crystal & case & method & result \\
\hline
single gas-phase pair of neutral P and Cs atoms & lowest-energy electronic state found & scalar-relativistic r2SCAN & energy of the highest occupied orbital at an internuclear distance of 0.6 Å -3.12 eV; energy of the highest occupied orbital at an internuclear distance of 0.7 Å -4.10 eV; energy of the highest occupied orbital at an internuclear distance of 0.8 Å -4.17 eV; energy of the highest occupied orbital at an internuclear distance of 0.9 Å -4.15 eV; energy of the highest occupied orbital at an internuclear distance of 1 Å -3.13 eV; energy of the highest occupied orbital at an internuclear distance of 1.1 Å -4.17 eV \\
single gas-phase pair of neutral P and Pd atoms & lowest-energy electronic state found & scalar-relativistic r2SCAN & energy of the highest occupied orbital at an internuclear distance of 0.6 Å -6.25 eV; energy of the highest occupied orbital at an internuclear distance of 0.7 Å -6.59 eV; energy of the highest occupied orbital at an internuclear distance of 0.8 Å -5.13 eV; energy of the highest occupied orbital at an internuclear distance of 0.9 Å -4.85 eV; energy of the highest occupied orbital at an internuclear distance of 1 Å -5.10 eV; energy of the highest occupied orbital at an internuclear distance of 1.1 Å -5.36 eV \\
single gas-phase pair of neutral Cr and Rh atoms & lowest-energy electronic state found & scalar-relativistic r2SCAN & energy of the highest occupied orbital at an internuclear distance of 2 Å -4.19 eV \\
single gas-phase pair of neutral Si and Rh atoms & lowest-energy electronic state found & scalar-relativistic r2SCAN & energy of the highest occupied orbital at an internuclear distance of 1.1 Å -3.36 eV; energy of the highest occupied orbital at an internuclear distance of 1.2 Å -3.54 eV; energy of the highest occupied orbital at an internuclear distance of 1.3 Å -3.76 eV; energy of the highest occupied orbital at an internuclear distance of 1.4 Å -3.97 eV; energy of the highest occupied orbital at an internuclear distance of 1.5 Å -4.12 eV; energy of the highest occupied orbital at an internuclear distance of 1.6 Å -4.24 eV \\
single gas-phase pair of neutral Rh and Pd atoms & lowest-energy electronic state found & scalar-relativistic r2SCAN & energy of the highest occupied orbital at an internuclear distance of 0.8 Å -4.73 eV; energy of the highest occupied orbital at an internuclear distance of 0.9 Å -4.98 eV; energy of the highest occupied orbital at an internuclear distance of 1 Å -5.21 eV; energy of the highest occupied orbital at an internuclear distance of 1.1 Å -5.24 eV; energy of the highest occupied orbital at an internuclear distance of 1.2 Å -4.53 eV; energy of the highest occupied orbital at an internuclear distance of 1.3 Å -4.38 eV \\
single gas-phase pair of neutral Se and Tl atoms & lowest-energy electronic state found & scalar-relativistic r2SCAN & energy of the highest occupied orbital at an internuclear distance of 1.4 Å -4.24 eV; energy of the highest occupied orbital at an internuclear distance of 1.5 Å -4.58 eV; energy of the highest occupied orbital at an internuclear distance of 1.6 Å -4.90 eV; energy of the highest occupied orbital at an internuclear distance of 1.8 Å -5.48 eV; energy of the highest occupied orbital at an internuclear distance of 2 Å -5.95 eV; energy of the highest occupied orbital at an internuclear distance of 2.2 Å -6.00 eV \\
free pair of neutral argon atoms & lowest-energy electronic state found & scalar-relativistic r2SCAN & energy of the highest occupied orbital at an internuclear distance of 1.6 Å -3.06 eV; energy of the highest occupied orbital at an internuclear distance of 1.8 Å -4.92 eV; energy of the highest occupied orbital at an internuclear distance of 2 Å -6.58 eV; energy of the highest occupied orbital at an internuclear distance of 2.2 Å -7.83 eV; energy of the highest occupied orbital at an internuclear distance of 2.4 Å -8.71 eV; energy of the highest occupied orbital at an internuclear distance of 2.6 Å -9.33 eV \\
single gas-phase pair of neutral O and Sb atoms & lowest-energy electronic state found & scalar-relativistic r2SCAN & energy of the highest occupied orbital at an internuclear distance of 1.1 Å -3.62 eV; energy of the highest occupied orbital at an internuclear distance of 1.2 Å -3.63 eV; energy of the highest occupied orbital at an internuclear distance of 1.3 Å -3.76 eV; energy of the highest occupied orbital at an internuclear distance of 1.4 Å -3.94 eV; energy of the highest occupied orbital at an internuclear distance of 1.5 Å -4.16 eV; energy of the highest occupied orbital at an internuclear distance of 1.6 Å -4.39 eV \\